Simulation summary

1. α-potassium tetrahydroaluminate: DFT (r2SCAN) energy required to liberate one H$_{2}$ molecule 0.50 eV per molecule, relative mass loss Δm/m$_{0}$ for the first H$_{2}$ release step 2.16 %